Simulation summary

1. Ag$_{2}$GeHgTe$_{4}$ [I$\bar{4}$2m, no. 121]: optPBE-vdW formation energy -0.06 eV/atom
2. Hf$_{2}$N$_{2}$Se [Immm, no. 71], constrained to the Hf$_{2}$N$_{2}$S lattice: GGA-PBEsol theoretical electronic band gap 1.95 eV